Computed values

Al2O3 (Pbca) (at 600 K) was studied in r2SCAN, where its grain-interior phonon thermal conductivity parallel to a at 100 nm grain size equals 8.8 W m⁻¹ K⁻¹, its lattice thermal conductivity κL of an individual 100 nm crystallite along the b axis equals 7.7 W m⁻¹ K⁻¹ and its lattice thermal conductivity κL of an individual 100 nm crystallite along the c axis equals 7.0 W m⁻¹ K⁻¹.

Within r²SCAN+U, triclinic V3RbCs2F12 (P-1) (at 300 K) is found to have a grain-interior phonon thermal conductivity parallel to a at 100 nm grain size of 0.61 W m⁻¹ K⁻¹, a lattice thermal conductivity κL of an individual 100 nm crystallite along the b axis of 0.94 W m⁻¹ K⁻¹ and a lattice thermal conductivity κL of an individual 100 nm crystallite along the c axis of 0.94 W m⁻¹ K⁻¹.

rhombohedral calcium nitride (R-3c) (at 300 K) was studied in r2SCAN, where its grain-interior phonon thermal conductivity parallel to a at 100 nm grain size equals 4.7 W m⁻¹ K⁻¹, its lattice thermal conductivity κL of an individual 100 nm crystallite along the b axis equals 4.7 W m⁻¹ K⁻¹ and its lattice thermal conductivity κL of an individual 100 nm crystallite along the c axis equals 5.7 W m⁻¹ K⁻¹.

Within r²SCAN+rVV10, rhombohedral AlCdSbSe (R3m) (at 600 K) is found to have a grain-interior phonon thermal conductivity parallel to a at 100 nm grain size of 2.6 W m⁻¹ K⁻¹, a lattice thermal conductivity κL of an individual 100 nm crystallite along the b axis of 2.6 W m⁻¹ K⁻¹ and a lattice thermal conductivity κL of an individual 100 nm crystallite along the c axis of 1.9 W m⁻¹ K⁻¹.

Within r2SCAN, rhombohedral yttria (R-3c) (at 300 K) is found to have a grain-interior phonon thermal conductivity parallel to a at 100 nm grain size of 7.3 W m⁻¹ K⁻¹, a lattice thermal conductivity κL of an individual 100 nm crystallite along the b axis of 7.3 W m⁻¹ K⁻¹ and a lattice thermal conductivity κL of an individual 100 nm crystallite along the c axis of 6.5 W m⁻¹ K⁻¹.

Within r²SCAN+rVV10, trigonal InGeSe3 (P-31m) (at 600 K) is found to have a grain-interior phonon thermal conductivity parallel to a at 100 nm grain size of 1.7 W m⁻¹ K⁻¹, a lattice thermal conductivity κL of an individual 100 nm crystallite along the b axis of 1.7 W m⁻¹ K⁻¹ and a lattice thermal conductivity κL of an individual 100 nm crystallite along the c axis of 0.42 W m⁻¹ K⁻¹.

monoclinic V5KSe8 (Cm) (at 300 K) was studied in r2SCAN, where its grain-interior phonon thermal conductivity parallel to a at 100 nm grain size equals 0.93 W m⁻¹ K⁻¹, its lattice thermal conductivity κL of an individual 100 nm crystallite along the b axis equals 2.2 W m⁻¹ K⁻¹ and its lattice thermal conductivity κL of an individual 100 nm crystallite along the c axis equals 0.82 W m⁻¹ K⁻¹.

tetragonal zinc metaarsenite (P42/mbc) (at 600 K) was studied in r2SCAN, where its grain-interior phonon thermal conductivity parallel to a at 100 nm grain size equals 1.1 W m⁻¹ K⁻¹, its lattice thermal conductivity κL of an individual 100 nm crystallite along the b axis equals 1.1 W m⁻¹ K⁻¹ and its lattice thermal conductivity κL of an individual 100 nm crystallite along the c axis equals 2.4 W m⁻¹ K⁻¹.

triclinic V3CuO8 (P-1) (at 600 K) was studied in r2SCAN, where its grain-interior phonon thermal conductivity parallel to a at 100 nm grain size equals 3.3 W m⁻¹ K⁻¹, its lattice thermal conductivity κL of an individual 100 nm crystallite along the b axis equals 3.0 W m⁻¹ K⁻¹ and its lattice thermal conductivity κL of an individual 100 nm crystallite along the c axis equals 2.4 W m⁻¹ K⁻¹.

orthorhombic EuCsSiS4 (P212121) (at 600 K) was studied in r²SCAN+rVV10, where its grain-interior phonon thermal conductivity parallel to a at 100 nm grain size equals 0.45 W m⁻¹ K⁻¹, its lattice thermal conductivity κL of an individual 100 nm crystallite along the b axis equals 0.61 W m⁻¹ K⁻¹ and its lattice thermal conductivity κL of an individual 100 nm crystallite along the c axis equals 0.28 W m⁻¹ K⁻¹.

tetragonal Bi2EuO4I (P4/mmm) (at 600 K) was studied in r2SCAN, where its grain-interior phonon thermal conductivity parallel to a at 100 nm grain size equals 3.5 W m⁻¹ K⁻¹, its lattice thermal conductivity κL of an individual 100 nm crystallite along the b axis equals 3.5 W m⁻¹ K⁻¹ and its lattice thermal conductivity κL of an individual 100 nm crystallite along the c axis equals 0.56 W m⁻¹ K⁻¹.

monoclinic LaCN2F (P21/m) (at 300 K) was studied in r2SCAN, where its grain-interior phonon thermal conductivity parallel to a at 100 nm grain size equals 2.4 W m⁻¹ K⁻¹, its lattice thermal conductivity κL of an individual 100 nm crystallite along the b axis equals 2.8 W m⁻¹ K⁻¹ and its lattice thermal conductivity κL of an individual 100 nm crystallite along the c axis equals 2.4 W m⁻¹ K⁻¹.